Simulation summary

crystal  symmetry  case  theory  remark  result
monoclinic HfO2  P21/c  La on Hf's site next to interstitial H, charge -2, atom: O with 2 Hf at 1.98 to 2.08 Å, 1 La at 2.28 Å and 1 O at 2.42 Å, 2.3 Å from the defect  PBEsol ΔSCF on r²SCAN geometries  such values missed their lab check  O 1s BE shift referenced to the same crystallographic site in the pristine host -0.95 eV; O 1s BE shift referenced to the mean over O sites in the pristine host -1.19 eV
beta-Ga2O3  C2/m  Sn on Ga's site next to a vacancy of O, on the Ga site with 4 O neighbours at a mean 1.84 Å and the O site with 3 Ga neighbours at a mean 1.91 Å, net spin 1 μB at charge +2 and 0 μB at charge +1, in a metastable form at charge +2  DD-r²SCAN + one-dimensional multiphonon theory with HSE06 coupling  one charge is never the lowest (negative U); the pair isn't bound at some charges; the host also self-traps holes; the repulsion is overstated; such values missed their lab check badly, and real capture can be far faster  hole capture cross-section σp at 300 K via direct multiphonon emission, defect charge q = +1 before capture 1.8e-22 cm²